Simulation summary

Calculations on a 5-atom Sb cluster on α-cristobalite SiO2(101) with 2.4 OSiMe3 and 2.4 OH per nm² (lowest form found, unreacted with the surface) with r2SCAN+rVV10 (remark: this method missed its lab check; an atom lies within the surface; includes the cost of raising sunken adatoms to the surface) yield a binding energy per atom relative to isolated adatoms (positive = bound) of 2.00 eV.
With PBEsol, we obtain for adsorbed Nb cluster of size n = 4 on Pt(111) (most stable configuration found, no reaction with the surface) (remark: the same calculation in r2SCAN+rVV10 missed its lab check) a binding energy per atom relative to isolated adatoms (positive = bound) of -0.31 eV, an energy cost of splitting off one atom as an isolated adatom of -0.17 eV, an excess energy per atom relative to the bulk metal of 0.38 eV and an energy to split into supported clusters of 2 and 2 atoms of 0.35 eV.
With r2SCAN+rVV10, we obtain for Mn_3 cluster on Si(100)-(2×1) with H on both dimer atoms, one apiece (lowest-energy configuration found, surface reaction allowed) (remark: this method missed its lab check; an atom lies within the surface; includes the cost of raising sunken adatoms to the surface; it reacts with the surface, and a lower structure may well be missing) a binding energy per atom relative to isolated adatoms (positive = bound) of 0.47 eV.
With HSE06+D3(BJ)//r2SCAN+rVV10, we obtain for the Zn_2 cluster on a 1T-PtSe2 monolayer (most stable configuration found, no reaction with the surface) (remark: the same calculation in r2SCAN+rVV10 missed its lab check) a binding energy per atom relative to isolated adatoms (positive = bound) of 0.13 eV, an energy cost of splitting off one atom as an isolated adatom of 0.26 eV and an E_bind per atom, free-atom reference (positive = stable) of 0.46 eV.